First-principles data

Formula & Case & Method & Remark & Activation energy Ea referenced to the adsorbed state [eV] & ETS relative to the separated reactants [eV] \\
\hline
SiOCH, modeled as methylated amorphous SiO2 with 2.8 Si-CH3 and 1.4 OH per nm² & reaction O-H* + SiHCl3 → O-SiHCl2* + HCl, 1.45 nm² surface unit cell & rev-vdW-DF2//r²SCAN+rVV10 & r2SCAN+rVV10 missed its lab check on barriers; a higher saddle may lie on the way; one patch of a glass that a learned potential made; the slab may have a lower form & 0.91 & 0.45 \\